DFT results

Rb2BaCd2Se2S2 (Cm) was studied in DFT (r2SCAN), where its mixing enthalpy with respect to C2/m Rb$_{2}$BaCd$_{2}$Se$_{4}$ and C2/m Rb$_{2}$BaCd$_{2}$S$_{4}$ equals 2.323 meV/atom.
Rb$_{2}$BaCd$_{2}$SeS$_{3}$ (Cm) was studied in AM05 (remark: doubtful: it includes the strain energy of another functional's geometry), where its mixing enthalpy with respect to C2/m Rb$_{2}$BaCd$_{2}$Se$_{4}$ and C2/m Rb$_{2}$BaCd$_{2}$S$_{4}$ equals 6.356 meV/atom.